First-principles data

[DFT-PBEsol] Au5FePdPt (Pmm2) (remark: not the ground state): volume = 15.9 Å³/atom
[DFT-PBEsol] Al2CoCuPt2Ti2 (P-4m2), +3% shear deformation between [001] and [100] (remark: not the ground state): density of states within about 0.2 eV of the Fermi level = 0.557 states/eV per atom, spin polarisation near the Fermi level = -14.52 %, largest spin moment on one atom = 1.368 μB, energy relative to the unstrained cell = 4.183 meV/atom, shear stress = 3.183 GPa
[AM05] ordered Cs0.5Rb0.5H (P4/mmm), biaxially strained by +2.4% in the (110) plane: volume = 26.2 Å³/atom
[DFT-PBEsol] AlCu4Li (C2/m): mean distance from the Li site to its 12 nearest neighbours = 2.562 Å
[HSE12] AsCaO6P (P312), with the lattice vectors of CaSbAsO6: calculated smallest direct gap = 4.760 eV
[optPBE-vdW] AlCTi2 MAX phase (P63/mmc): density of states within about 0.2 eV of the Fermi level = 0.359 states/eV per atom
[r2SCAN+D3(BJ)] ordered GaSe0.5S0.5 (R3m), biaxially strained by +1% in the (0001) plane: hole mass (harmonic mean over directions) = 0.385 m_e, energy relative to the unstrained cell = 1.797 meV/atom, mean in-plane stress, positive in tension = 1.340 GPa
[PBEsol+DMFT] Co2YZr (P4/mmm): largest lasting moment of a d shell in the paramagnet = 0.388 μB, largest instantaneous moment of a d shell = 1.470 μB, mass enhancement of the quasiparticles = 1.659